First-principles data

LDA run on theta-tantalum(III) nitride finished: calculated band gap = 0.00 eV [observed: TaN (ε, hexagonal, P-62m): band gap 0 eV (a metal, no gap)]
HSE06 run on Cs5CuSb2 (11-20) surface (R-3m, rhombohedral), 6.3 Å film finished: calculated band gap = 0.56 eV
HSE06 run on Hf2CSn (11-20) surface (R3m, rhombohedral), 9.9 Å film finished: calculated band gap = 0.00 eV
HSE06 run on Mg3Y2Co2 (Cmmm, orthorhombic) finished: calculated band gap = 0.00 eV
DD-PBE0 run on CuI2Cl (P21/m, monoclinic) finished: calculated band gap = 1.37 eV
HSE06+D3(BJ) run on HfZrVTe6 (Cm, monoclinic) finished: calculated band gap = 0.00 eV
HSE06 run on dicalcium nitride hydride (11-20) surface (R-3m, rhombohedral), 7.1 Å film finished: calculated band gap = 1.94 eV
LDA run on ZrNbTa2SiGe (Imm2, orthorhombic) finished: calculated band gap = 0.00 eV
PBEsol run on rock-salt plutonium bismuthide (remark: not the ground state) finished: calculated band gap = 0.00 eV
HSE06 run on Li2SrPH (Cmcm, orthorhombic) finished: calculated band gap = 2.15 eV
HSE06@PBE run on Al2GaPAs2 (010) surface (Imm2, orthorhombic), 11.9 Å film finished: calculated band gap = 1.78 eV
HSE06 run on Hf2NiAg3 (110) surface (P4mm, tetragonal), 9.7 Å film finished: calculated band gap = 0.00 eV